[HISS+SOC] CoPtW2P4 in #164: calculated VBM–CBM gap = 0.00 eV
[r²SCAN] ScFeIn in I4mm: calculated VBM–CBM gap = 0.00 eV
[MS1] Si7C in #115, +1% biaxial strain in the (001) plane: calculated VBM–CBM gap = 0.19 eV
[HSE] wurtzite MgSe, -0.75% uniaxial strain along [11-20]: calculated VBM–CBM gap = 3.69 eV; vs measured: unstrained MgSe (zinc blende, F-43m): band gap 4.05 eV (300 K)
[GGA-PBEsol] GaInAsSb in P3m1, +1.5% biaxial strain in the (11-20) plane, other dimensions held: calculated VBM–CBM gap = 0.00 eV
[DD-RSH-CAM] MgHg2Te3 in Cm: calculated VBM–CBM gap = 1.07 eV
[HSE12s] SrRh2P2 in #154: calculated VBM–CBM gap = 0.49 eV
[RS-DDH] Y2Sc2GaN5 in #71, on the lattice of Y2Sc2InN5: calculated VBM–CBM gap = 1.34 eV
[vdW-DF3-opt1] CaV2O6 in #12, -4.5% biaxial strain in the (001) plane: calculated VBM–CBM gap = 3.02 eV
[vdW-DF3-opt1] CdHgZn2Se4 in #111: calculated VBM–CBM gap = 0.17 eV
[HSE] In3Al2P3As2 in R3m, at 1.5 GPa: calculated VBM–CBM gap = 1.55 eV
[HSE] InGa2AlAs4 in Cm, on the lattice of InGa2AlP4: calculated VBM–CBM gap = 1.74 eV
[HSE] In2Al2N3P in Cm: calculated VBM–CBM gap = 0.59 eV
[HSE] zinc-blende SiGe in #216, +1% biaxial strain in the (110) plane: calculated VBM–CBM gap = 1.04 eV; vs measured: Si0.5Ge0.5 (alloy, amorphous): optical gap 1.45 eV (film, hydrogenated a-Si,Ge:H, about 50 at.% Ge, glow discharge, Tauc plot)
[HSE] MgInAlO4 in #160: calculated VBM–CBM gap = 4.31 eV
[HSE06+D3(BJ)] 1T-HfSe2 in #164, at 3 GPa: calculated VBM–CBM gap = 0.36 eV; vs measured: HfSe2 (P-3m1): band gap 1.13 eV (n-type)